Si(111) terminated with one H per outermost Si atom, etch step (*Si)2SiBr2 + Br2(g) → (*Si)SiBr3 + *SiBr (Br2 breaking the Si-Si back bond; once the site has reacted with 1 HBr), 1.15 nm² slab cell by ωB97M-V//r²SCAN+rVV10 (remark: not checked against measurements) => adsorption energy of the unreacted molecule (negative = exothermic) -0.22 eV, minimum ΔE_rxn over the sites sampled (separated reactants → product) -1.12 eV
SiO2(101) surface in the α-cristobalite phase with a silanol number of 4.9 OH/nm² (single silanols), etch step (*O)2TiF2 + H2O(g) → (*O)TiF2(OH) + *OH (H2O breaking the Ti-O back bond; once the site has reacted with 1 HF; Ti in place of the reacting Si atom; the site also has a dative bond to *OH), A_cell = 1.63 nm² by RPBE//r²SCAN+rVV10 (remark: not checked against measurements) => adsorption energy of the pre-reaction complex (negative if exothermic) -0.10 eV, reaction energy from separated reactants to product 0.41 eV